Computed values

In2B2N2AsP (Pm, No. 6) was studied in GGA-PBEsol, where its mixing energy relative to InBNP and InBNAs in the P3m1 structure equals -0.175 meV atom⁻¹.